## GaN, complex formed by a P dopant on a N site and a Mn dopant on a Ga site (P_N–Mn_Ga), minimum-energy configuration at every charge state
r²SCAN results
remark: not checked against measurements
V_rel (q = 0): 14.1 Å³
dE_f/dε for biaxial strain in the (001) plane, tension positive, q = 0: -371 meV/%
∂E_form/∂ε for [100] uniaxial loading with free lateral relaxation, tensile strain positive, charge 0: -125 meV/%